crystal, space group, system, method, surface energy γ [J/m2]
Ru₂Ni₃Al₅ (100) surface, "Cmmm, No. 65", t_film = 6.1 Å, r2SCAN, 2.19
ZrCuGeAs, P4/nmm, "(100) surface, 5.5 Å film", PBEsol, 1.74